Calculated properties

Crystal & Space group & Case & Functional & Number of surviving C vacancies & Number of surviving Si vacancies & Number of displaced atoms remaining (interstitial, off-site or antisite) & Number of same-species replacements & Final PKA distance d$_{final}$ from its starting site [Å] \\
\hline
SiC & P63mc & recoiling C atom, 4H polytype, on one of the polytype's inequivalent sites, bonded to 4 Si, 192-atom cell at 0 K, kicked about 3° off the line of one of its bonds, towards that neighbour, 3° from pointing at a bonded neighbour, 68° from the c axis, on a line that passes 0.1 Å from the Si atom 1.9 Å ahead, one trajectory after a recoil of 42.8 eV & r2SCAN molecular dynamics & 0.00 & 1 & 1 & 1 & 0.1 \\